First-principles data

formula & space group & theory & calculated band gap with spin-orbit coupling [eV] & density [g/cm³] & energy above competing phases [meV/atom] \\
\hline
Zn8Be8Ge16PN31 & P1 & B3LYP & 3.38 & 5.38 & 103 \\